We ran PBE on orthorhombic Zn2NbZr (space group Amm2) and found that its density of electronic states g(E) within roughly 0.2 eV on either side of the Fermi level is 1.126 states/eV per atom and its avg. Fermi velocity v_F is 2.764 10⁵ m/s.

When the (11-20) surface of CoCu3 (space group R-3m) (5.0 Å film) is calculated with MEAM (force field), the specific surface energy is 1.53 J/m^2.